Calculated properties

La2Pd7PtAl6 [Pm, #6] by DFT-r2SCAN → mean nearest-neighbour (NN) distance of platinum for a coordination number of 4 2.614 Å, mean nearest-neighbour (NN) distance of palladium for a coordination number of 4 2.576 Å